Calculated properties

According to HSE06-D3(BJ)//r2SCAN+rVV10, the reaction GeH4(g) + H* → GeH3* + H2(g) (exchange with a surface group; the molecule's Ge atom gives one of its own H atoms to the leaving group, and takes the surface's) at a surface Si atom on H-passivated Si(001)-(2×1) (2.36 nm² simulation cell) (remark: not checked against measurements) has an activation barrier (from the adsorbed state) of 2.16 eV, a transition-state energy (relative to the separated reactants) of 1.86 eV, a reverse barrier (from the adsorbed products) of 2.32 eV and an overall barrier (largest rise from any state to a later one, desorption included) of 2.16 eV.

At the RPBE//r2SCAN+rVV10 level, the etch step (*O)3Si(OH) + HF(g) + NH3(g) → (*O)3SiF + H2O(g) + NH3(g) (HF replacing OH, with NH3 as the proton's relay) on amorphous SiO2 with 4.1 OH per nm² (at a site where one Si atom starts bonded to O at 1.60, O at 1.63, O at 1.64, O at 1.64 Å, 1.45 nm² cell) (remark: r2SCAN+rVV10 missed its lab check on barriers; a higher saddle may lie on the way; one patch of a glass that a learned potential made; one site of one small amorphous model; the surface is metastable, as it has a lower form) shows an activation barrier (from the adsorbed state) of 0.97 eV, a transition-state energy (relative to the separated reactants) of -0.23 eV, a reverse barrier (from an intermediate) of 0.04 eV and an overall barrier (largest rise from any state to a later one, desorption included) of 1.23 eV.